Computed values

formula & space group & functional & bandgap calculated with spin–orbit coupling (SOC) [eV] \\
\hline
tetragonal AgI4K5 & I4/mmm & derived from HSE06 and from r²SCAN's bands fitted to HSE06's (with spin-orbit coupling) & 2.07 \\